First-principles data

1. Sc5Te2 in Cmcm, no. 63: r2SCAN crystallographic density Dx 4.94 g/cm3, energy relative to competing phases 47 meV/atom, E_coh 4.27 eV/atom, total density of states (TDOS) at EF 0.77 per eV per atom
2. Sc7Ge2Te2 in C2/m: r2SCAN crystallographic density Dx 4.86 g/cm3, energy relative to competing phases 68 meV/atom, E_coh 4.57 eV/atom, total density of states (TDOS) at EF 0.61 per eV per atom
3. Th4NSe3 in Cmmm: r2SCAN crystallographic density Dx 10.12 g/cm3, energy relative to competing phases 134 meV/atom, E_coh 6.15 eV/atom, total density of states (TDOS) at EF 0.68 per eV per atom
4. Zn3Al2Te6 in C2: r2SCAN+rVV10 crystallographic density Dx 5.19 g/cm3, energy relative to competing phases 10 meV/atom, E_coh 3.04 eV/atom